Calculated properties

formula, space group, theory, remark, magnetic moment [Bohr magnetons per atom]
Al7Ge8SbO28, #1, HSE06, -, 0.00
Ga2AuTb, #63, r2SCAN, 4f moments left out, 0.00
HgEu2Li, #123, r2SCAN+rVV10, -, 0.00
Al2Ir2Nd, #129, r2SCAN, 4f moments left out, 0.00
TbB, R-3m, r2SCAN+rVV10, 4f moments left out; the magnetic order is undecided, 0.04
Cs2GeTe3O12, R-3m, HSE06, -, 0.00
Pr3P2, #166, r2SCAN+D4, 4f moments left out, 0.00
Hg2MgTe3, #156, r2SCAN+rVV10, -, 0.00